r2SCAN+U run on Th2S3-type Ti2O3 (Pnma) finished: mean Bader basin volume (Ti) = 7.9 Å³, mean Bader basin volume (O) = 10.1 Å³
r²SCAN run on ScNb3Sn2C2 (P3m1) finished: volume = 16 Å³ per atom
r2SCAN+rVV10 run on SrIr4Bi12 (Im-3) finished: states at the Fermi level per eV per atom of its element (Sr 4d) = 0.15, states at the Fermi level per eV per atom of its element (Ir 5d) = 0.43, states at the Fermi level per eV per atom of its element (Bi 6s) = 0.056, states at the Fermi level per eV per atom of its element (Bi 6p) = 0.20
r2SCAN+rVV10 run on GeVTe3 (P-1) finished: nearest neighbours (Ge–Ge) = 2.39 Å, nearest neighbours (Ge–Te) = 2.57 Å, nearest neighbours (V–Te) = 2.77 Å
r²SCAN run on BaSr2Cu2 (P4/mbm) finished: nearest neighbours (Cu–Cu) = 2.41 Å, nearest neighbours (Sr–Cu) = 3.30 Å, nearest neighbours (Ba–Cu) = 3.41 Å
r²SCAN run on ErCoSn (Pnma) finished: largest spin moment within a sphere without 4f moments = 1.57 μB, mean spin splitting in the top 1 eV of filled states = 0.044 eV, mean spin splitting in the bottom 1 eV of empty states = 0.063 eV, best other order less best altermagnet = 8.3 meV per magnetic atom
r²SCAN run on PdCrPaO6 (P-31c) finished: energy above hull = 189 meV/atom, cohesive energy = 5.63 eV/atom, density = 7.74 g/cm³, formation energy with spin-orbit coupling = -2.198 eV/atom
r2SCAN+rVV10 run on Na2Al2TeS3 (C2) finished: energy above hull = 17 meV/atom, cohesive energy = 3.94 eV/atom, density = 2.75 g/cm³, formation energy with spin-orbit coupling = -1.248 eV/atom
r²SCAN run on Mg4RhIrSn2 (P-6m2) finished: mean Bader basin volume (Mg) = 6.7 Å³, mean Bader basin volume (Rh) = 34.8 Å³, mean Bader basin volume (Ir) = 38.3 Å³, mean Bader basin volume (Sn) = 26.8 Å³
r2SCAN+U run on LiGd2MoO6 (C2/m) finished: electrons per atom (filled shells, Gd 5d) = 1.2, band centre from the valence band top (filled shells, Gd 5d) = -4.11 eV, electrons per atom (filled shells, Gd 4f) = 7.1, band centre from the valence band top (filled shells, Gd 4f) = -4.00 eV, electrons per atom (filled shells, Mo 4d) = 3.5, band centre from the valence band top (filled shells, Mo 4d) = -4.95 eV
r2SCAN+U run on BaVMoO6 (C2) finished: gap slope with pressure = -16.6 meV/GPa, calculated gap slope with log volume = 1.39 eV, calculated least direct gap slope with log volume = 1.31 eV, log moment slope with log volume = 0.20, hydrostatic bulk modulus = 83.5 GPa
r²SCAN run on Sc2MgAg6 (C2/m) finished: formation energy = -0.2 eV per atom
r²SCAN run on Sc2Ru5SiB2 (P4/mbm) finished: formation energy = -0.7 eV per atom
r2SCAN+U run on BaMn(SeO4)2 (R-3) finished: electrons per atom (filled shells, O 2p) = 4.9, band centre from the valence band top (filled shells, O 2p) = -3.47 eV
r²SCAN run on TaRh5In4 (P4/mmm) finished: interband ε2 (0.5 eV) = 71, interband ε2 (0.75 eV) = 37, interband ε2 (1 eV) = 23, interband ε2 (1.25 eV) = 19, interband ε2 (1.5 eV) = 18, interband ε2 (2 eV) = 16
r2SCAN+U run on AcFe2PaO8 (I-4m2) finished: largest spin moment within a sphere = 3.79 μB